Calculations on the reaction Hf(NMe2)4 → C8H23HfN4* + H* (by C-H scission; Hf(NMe2)4 = tetrakis(dimethylamido)hafnium) at a full inhibitor layer of 3-hexyne (bound by hexyne → C6H9* + ½ H2; 3.2 per nm²), less one molecule per cell, on clean Ru(0001) surface (1.57 nm² supercell) with r2SCAN+rVV10 yield a Bader charge of the reacting Ru atom at the transition state of 0.08 e, a Bader charge of the reacting C atom at the transition state of 0.34 e and a Bader charge of the reacting H atom at the transition state of -0.12 e.